Simulation summary

With r²SCAN, we obtain for rutile GeO2 (P42/mnm) with Ti on 6.25% of the Ge sites (2.2×10²¹ cm⁻³) (periodic array of neutral dopants, at the undoped r2SCAN lattice, no spin-orbit coupling) (remark: not checked against measurements) a mean energy of the second-lowest Ti d level in the conduction band relative to the VBM of 5.91 eV, a lower edge of the second-lowest Ti d resonance in the conduction band relative to the valence band maximum of 5.21 eV, a top of the second-lowest Ti d-derived conduction-band level, measured from the valence band maximum of 6.88 eV, a filling fraction of the second-lowest-lying Ti d state in the conduction band of 0.0 % and a fraction of the second-lowest Ti d conduction-band state localized on Ti of 36 %.